BaCaBi (001) (I4/mmm, no. 139) by DFT-PBE => work function φ 1.9 eV
SrHfS₂ (P6₃/mmc, no. 194) by hybrid DFT (HSE06) => computed bandgap 0.1 eV
TlBiTe2 (R-3m) by DFT (r2SCAN) => net magnetic moment μ 0.0 μB per atom
LiZn2AlSe4 (I-4) by DFT (r2SCAN) => density 4.39 g cm⁻³, energy relative to competing phases 13 meV/atom, cohesive energy Ec 3.32 eV atom⁻¹
NdGaO₃ (Pnma, no. 62) by DFT (r2SCAN) => density 7.52 g cm⁻³, energy relative to competing phases -1 meV/atom [measured: density 7.57 g/cm³ (orthorhombic, single crystal)]
InSbO₄ (11-1) (P2/c, no. 13) by r2SCAN+rVV10 => γ_surf 1.3 J m-2
Li₂ZnGeO₄ (110) (I-4, no. 82) by band alignment in G0W0 (on r2SCAN's bands) => ionization energy (G0W0) 8.36 eV, G0W0 electron affinity of the most stable surface 2.30 eV
Cu3TaTe4 (P-43m), (110) surface by DD-RSH-CAM, with the vacuum from r2SCAN+rVV10 => DD-RSH-CAM ionization potential 4.99 eV, E_vac − E_CBM (DD-RSH-CAM) 3.09 eV
Si: silicon with 1 B and 3 O added, and 1 Si removed, in charge state −1, structure 6a2f20 by DFT (r2SCAN) => energy relative to the starting structure -1.47 eV
Li2MgOF2 (I4/mmm) by DFT (r2SCAN) => energy gain upon hole self-trapping 0.84 eV, depth of the hole polaron level 2.30 eV
Hf₇N₈ (0001) (R-3m, no. 166) by DFT (r2SCAN) => work function φ 5.7 eV
ThSn2O4 (I4/mmm) by r2SCAN+rVV10 => heat of formation -2.6 eV atom⁻¹